MgCl2(0001)/NaInSe2(10-14) junction | r²SCAN+rVV10 with HSE06 band edges | valence band offset of the film with respect to the substrate: -3.52 eV | conduction band offset of the film with respect to the substrate: 1.70 eV
NaInSe2(10-14)/TlInS2(10-12) junction | r²SCAN+rVV10 with HSE06 band edges | valence band offset of the film with respect to the substrate: -0.47 eV | conduction band offset of the film with respect to the substrate: 0.53 eV
cubic CdS(110)/InGaAs2(100) [zincblende (110)] junction, fit 3 | r²SCAN+rVV10 with dielectric-dependent hybrid r²SCAN band edges (remark: this method missed its lab check) | valence band offset of the film with respect to the substrate: -1.79 eV | conduction band offset of the film with respect to the substrate: 0.22 eV
P21/c Ag2SiS3(001) on Pa-3 RuTe2(100) | r²SCAN+rVV10 with HSE06 band edges | valence band offset of the film with respect to the substrate: -0.23 eV | conduction band offset of the film with respect to the substrate: 1.58 eV
K2HgO2(101)/AlN(11-20) junction | r²SCAN+rVV10 with HSE06 band edges | valence band offset of the film with respect to the substrate: -1.09 eV | conduction band offset of the film with respect to the substrate: -3.45 eV
Ga2AsP(100) [zincblende (110)]/CuBr(110) junction | r²SCAN+rVV10 with dielectric-dependent hybrid r²SCAN band edges (remark: not checked against measurements) | valence band offset of the film with respect to the substrate: 0.65 eV | conduction band offset of the film with respect to the substrate: -0.19 eV
R-3 ZnPtF6(01-12) on P63mc GaN(10-10) | r²SCAN+rVV10 with HSE06 band edges | valence band offset of the film with respect to the substrate: -1.82 eV | conduction band offset of the film with respect to the substrate: -0.75 eV
CuGaSe2(103)/CuInSe2(103) junction, fit 2 | HSE06 (remark: not checked against measurements) | valence band offset of the film with respect to the substrate: -0.02 eV | conduction band offset of the film with respect to the substrate: 0.61 eV